Computed values

Within PBEsol, Si: silicon with 1 P and 2 Sb added, and 4 Si removed, in charge state +2, structure aae23e is found to have an energy from the start of 0.36 eV.